Re at the Cu Σ11 (113) symmetric tilt GB with [1-10] tilt axis (fcc), 1 solute atom per 0.85 nm²
functional: DFT (PBEsol)
remark: the same calculation in r2SCAN missed its lab check
energy change on moving the solute from a substitutional site in bulk Cu to the most stable segregation site: -0.11 eV